Task: estimate the transition-state theory on rev-vdW-DF2//r2SCAN+rVV10 result for tricarbonyl(trimethylenemethane)ruthenium adsorbed on a full inhibitor layer of diethyl sulfide (bound by Et2S → C2H5S* + C2H5*; 2.2 per nm²) on clean TiN(100) (1.78 nm² cell) (remark: not checked against measurements; its electronic state is in doubt; with estimated vibrations).
Answer: Arrhenius activation energy for molecular desorption (250 °C) 0.80 eV, log10 of the molecular desorption rate constant in s⁻¹ at 150 °C 9.9, log10 of the molecular desorption rate constant in s⁻¹ at 250 °C 11.7 and log10 of the molecular desorption rate constant in s⁻¹ at 350 °C 12.9

Q: What does transition-state theory on ωB97M-V//r2SCAN+rVV10 give for (cyclopentadienyl)tris(dimethylamido)zirconium adsorbed on a full inhibitor layer of (dimethylamino)trimethylsilane (bound by SiMe3(NMe2) + H* → SiC3H9* + C2H7N; 2.8 per nm²), less one molecule per cell, on amorphous SiO2 film surface with an areal OH density of 4.1/nm² (1.45 nm² cell) (remark: not checked against measurements; one patch of a glass that a learned potential made; the slab has a lower form; with estimated vibrations)?
A: The Arrhenius activation energy for molecular desorption (250 °C) is 0.72 eV, the log10 of the molecular desorption rate constant in s⁻¹ at 150 °C is 10.4 and the log10 of the molecular desorption rate constant in s⁻¹ at 250 °C is 12.1.

Q: What does transition-state theory on rev-vdW-DF2//r2SCAN+rVV10 give for MoCl5 adsorbed on a full inhibitor layer of 1-octanethiol (bound by OctSH → C8H17S* + ½ H2; 6.1 per nm²) on clean (110) facet of W (1.48 nm² cell) (remark: not checked against measurements; the adsorbed precursor is ionized, so this holds only at about one per cell; with estimated vibrations)?
A: The Arrhenius activation energy for molecular desorption (400 °C) is 0.63 eV, the log10 of the molecular desorption rate constant in s⁻¹ at 250 °C is 10.7, the log10 of the molecular desorption rate constant in s⁻¹ at 400 °C is 12.1 and the log10 of the molecular desorption rate constant in s⁻¹ at 550 °C is 12.9.

Task: estimate the transition-state theory on r2SCAN+rVV10 result for bis(ethylcyclopentadienyl)ruthenium adsorbed on a full inhibitor layer of CF3C2H4SH (bound by CF3C2H4SH → C3H4SF3* + ½ H2; 5.7 per nm²), less one molecule per cell, on clean (0001) facet of Ru (1.57 nm² cell) (remark: not checked against measurements; the reference layer relaxed to a lower form; with estimated vibrations).
Answer: Arrhenius activation energy for molecular desorption (250 °C) 0.67 eV, log10 of the pre-exponential for desorption of the adsorbed molecule without reaction, in s⁻¹, at 250 °C 18.2, log10 of the molecular desorption rate constant in s⁻¹ at 150 °C 10.2, log10 of the molecular desorption rate constant in s⁻¹ at 250 °C 11.7 and log10 of the molecular desorption rate constant in s⁻¹ at 350 °C 12.8

Task: estimate the transition-state theory on rev-vdW-DF2//r2SCAN+rVV10 result for (cyclopentadienyl)indium adsorbed on a full inhibitor layer of (dimethylamino)trimethylsilane (bound by SiMe3(NMe2) → SiC5H14N* + ½ H2; 2.0 per nm²), less one molecule per cell, on bare Mo(110) (1.54 nm² cell) (remark: not checked against measurements; with estimated vibrations).
Answer: Arrhenius activation energy for molecular desorption (250 °C) 2.11 eV, log10 of the molecular desorption rate constant in s⁻¹ at 150 °C -7.7, log10 of the molecular desorption rate constant in s⁻¹ at 250 °C -2.8 and log10 of the molecular desorption rate constant in s⁻¹ at 350 °C 0.4

Task: estimate the transition-state theory on optB88-vdW//r2SCAN+rVV10 result for MoCl5 adsorbed on a full inhibitor layer of butanethiol (bound by BuSH + F* → C4H9S* + HF; 4.2 per nm²) on amorphous HfO2 with a surface F density of 6.7 nm⁻² (1.19 nm² cell) (remark: not checked against measurements; one patch of a glass that a learned potential made; the slab has a lower form; with estimated vibrations).
Answer: Arrhenius activation energy for molecular desorption (400 °C) 0.81 eV, log10 of the molecular desorption rate constant in s⁻¹ at 250 °C 8.7, log10 of the molecular desorption rate constant in s⁻¹ at 400 °C 10.5 and log10 of the molecular desorption rate constant in s⁻¹ at 550 °C 11.6

Q: What does transition-state theory on rev-vdW-DF2//r2SCAN+rVV10 give for bis(acetylacetonato)dicarbonylruthenium adsorbed on hydroxylated m-ZrO2(-111) with 4.5 × 10¹⁴ bridging OH/cm² (1.33 nm² cell) (remark: not checked against measurements; crowded by its periodic images; includes a rearrangement of the surface; the adsorbed molecule has a nearly broken bond)?
A: The Arrhenius activation energy for molecular desorption (250 °C) is 1.56 eV, the log10 of the molecular desorption rate constant in s⁻¹ at 150 °C is 2.9, the log10 of the molecular desorption rate constant in s⁻¹ at 250 °C is 6.4, the log10 of the molecular desorption rate constant in s⁻¹ at 350 °C is 8.8 and the log10 of the molecular desorption rate constant in s⁻¹ at 450 °C is 10.5.

Q: What does transition-state theory on HSE06-D3(BJ)//r2SCAN+rVV10 give for dimethylbis(methylcyclopentadienyl)hafnium adsorbed on amorphous MoO3 slab with a surface OH density of 4.1 per nm², modeling the native oxide on molybdenum (1.46 nm² cell) (remark: not checked against measurements; one patch of a glass that a learned potential made)?
A: The Arrhenius activation energy for molecular desorption (250 °C) is 0.83 eV, the log10 of the molecular desorption rate constant in s⁻¹ at 150 °C is 7.6, the log10 of the molecular desorption rate constant in s⁻¹ at 250 °C is 9.6, the log10 of the molecular desorption rate constant in s⁻¹ at 350 °C is 10.8 and the log10 of the molecular desorption rate constant in s⁻¹ at 450 °C is 11.7.

Q: What does transition-state theory on ωB97M-V//r2SCAN+rVV10 give for HfCl4 adsorbed on a full inhibitor layer of butanethiol (bound by BuSH + OH* → C4H9S* + H2O; 5.8 per nm²), less one molecule per cell, on hexagonal La2O3(0001) surface with a hydroxyl density of 10.0 OH/nm² (1.20 nm² cell) (remark: not checked against measurements; the slab has a lower form; the surface has many forms, and lower ones may exist; with estimated vibrations)?
A: The Arrhenius activation energy for molecular desorption (250 °C) is 0.54 eV, the log10 of the molecular desorption rate constant in s⁻¹ at 150 °C is 10.0, the log10 of the molecular desorption rate constant in s⁻¹ at 250 °C is 11.3 and the log10 of the molecular desorption rate constant in s⁻¹ at 350 °C is 12.1.

Q: What does transition-state theory on ωB97M-V//r2SCAN+rVV10 give for (benzene)(1,3-cyclohexadiene)ruthenium adsorbed on OH- and NH-terminated β-Si3N4(0001) (6.0 OH/nm², 6.0 NH/nm²) (1.50 nm² cell) (remark: not checked against measurements; the slab has a lower form)?
A: The Arrhenius activation energy for molecular desorption (250 °C) is 0.75 eV, the log10 of the molecular desorption rate constant in s⁻¹ at 150 °C is 9.1, the log10 of the molecular desorption rate constant in s⁻¹ at 250 °C is 10.9, the log10 of the molecular desorption rate constant in s⁻¹ at 350 °C is 12.0 and the log10 of the molecular desorption rate constant in s⁻¹ at 450 °C is 12.8.

Q: What does transition-state theory on rev-vdW-DF2//r2SCAN+rVV10 give for MoO2Cl2 adsorbed on a full inhibitor layer of (dimethylamino)trimethylsilane (bound by SiMe3(NMe2) → SiC5H14N* + ½ H2; 1.9 per nm²), less one molecule per cell, on bare Cu(110) (1.08 nm² cell) (remark: not checked against measurements; with estimated vibrations)?
A: The Arrhenius activation energy for molecular desorption (400 °C) is 1.84 eV, the log10 of the molecular desorption rate constant in s⁻¹ at 250 °C is -0.6, the log10 of the molecular desorption rate constant in s⁻¹ at 400 °C is 3.4 and the log10 of the molecular desorption rate constant in s⁻¹ at 550 °C is 5.9.

Q: What does transition-state theory on optB88-vdW//r2SCAN+rVV10 give for MoO2Cl2 adsorbed on a full inhibitor layer of bis(dimethylamino)dimethylsilane (bound by SiMe2(NMe2)2 → SiC4H12N* + C2H6N*; 1.3 per nm²), less one molecule per cell, on bare C54-phase TiSi2(001) (1.57 nm² cell) (remark: not checked against measurements; its electronic state is in doubt; the slab has a lower form; with estimated vibrations)?
A: The Arrhenius activation energy for molecular desorption (400 °C) is 4.73 eV, the log10 of the molecular desorption rate constant in s⁻¹ at 250 °C is -27.8, the log10 of the molecular desorption rate constant in s⁻¹ at 400 °C is -17.6 and the log10 of the molecular desorption rate constant in s⁻¹ at 550 °C is -11.1.